Calculated properties

We ran r2SCAN on zinc-blende BeSe and found that its lattice constant a is 5.167 Å, its density is 4.236 g/cm³, its mean distance to the nearest neighbour is 2.237 Å and its mean distance from Be to its 4 nearest neighbours is 2.237 Å. In experiments on BeSe (F-43m), a = 5.11 Å (zincblende) and the density is 4.315 g/cm³ (sphalerite).
We ran B3PW91 on AsBiCaMg2 (P3m1) and found that its calculated smallest direct gap is 1.581 eV.
We ran r2SCAN on GdCuO2 (P63/mmc) (-3% biaxial strain in the (0001) plane) (remark: without LO-TO splitting) and found that its highest zone-center phonon is 730 cm-1.
When N3Sc2Ti (P-3m1) (constrained to the Sc2HfN3 lattice) is calculated with PBEsol+SOC, the density of states within about 0.2 eV of the Fermi level is 0.261 states/eV per atom.
When AlAuZr (F-43m) is calculated with r2SCAN, the electron effective mass is 0.40 m_e.
We ran r2SCAN-L on AsBa2Ca4P2Sb (I4mm) and found that its formation energy is -1.19 eV/atom.
We ran LDA on BaIrBr6 (R-3m) (remark: without LO-TO splitting) and found that its highest zone-center phonon is 243 cm-1.
When Ag4SbSn (P4/mmm) (under biaxial strain of +1.5% in the (110) plane) is calculated with r2SCAN+SOC, the volume is 20.5 Å³/atom.
We ran MACE-MPA-0 (machine-learned potential) on Co2Cu5Ni (P2/m) and found that its volume is 11.5 Å³/atom.
When F6FrRu (R-3) is calculated with r2SCAN (remark: doubtful: two programs disagree under PBEsol), the formation energy is -2.39 eV/atom.
When CO2 (P42/mnm) (at 2 GPa) is calculated with HSE06+D3, the calculated smallest direct gap is 9.038 eV.
When Mg3Te5Zn2 (I-4m2) is calculated with r2SCAN, the mean electronic relative permittivity is 5.971 and the long-wavelength refractive index (mean over directions) is 2.444.
We ran WC on AlCuIrPd (F-43m) (+0.5% [110] uniaxial strain) and found that its density of states within about 0.2 eV of the Fermi level is 0.378 states/eV per atom and its mean Fermi velocity is 5.371 10⁵ m/s.
We ran MACE-MPA-0 (machine-learned potential) on Cd2Mg2O5Zn (Imm2) and found that its formation energy is -1.86 eV/atom.
We ran r2SCAN on MnTa2 (I4/mmm) and found that its lowest optical phonon at the zone centre (negative if imaginary) is 151.4 cm⁻¹.
We ran r2SCAN on AgCdScY (F-43m) and found that its formation energy is -0.32 eV/atom.
We ran PBEsol on AlAsSZn (R3m) and found that its volume is 21.1 Å³/atom.
When Rb2Mg2PBi (P4mm) is calculated with PET-MAD-S 1.6 (machine-learned potential), the bulk modulus is 23 GPa.
When O1-NiO2 (+1.6% [1-100] uniaxial strain) is calculated with SevenNet-0+D3(BJ) (machine-learned potential), the energy relative to the unstrained cell is 1.727 meV/atom and the uniaxial stress, positive in tension is 3.631 GPa.
When Sr2CaNi3Si6 (C2/m) is calculated with LDA, the volume is 17.5 Å³/atom.
We ran PBEsol on ilmenite-type O3SnZn (+1.2% [0001] uniaxial strain) and found that its volume is 11.5 Å³/atom.
We ran HSE06 on LiTe2V (P63/mmc) (constrained to the LiNbTe2 lattice) and found that its mean distance to the nearest neighbour is 2.783 Å and its mean distance from the V site to its 6 nearest neighbours is 2.722 Å.
We ran HSE06 on Cd3STe4Zn2 (Cm) (under biaxial strain of -1.2% in the (010) plane) (remark: without LO-TO splitting) and found that its highest zone-center phonon is 288 cm-1.
We ran PBEsol on Ti6RhTe2 (P-62m) and found that its formation energy is -0.54 eV/atom.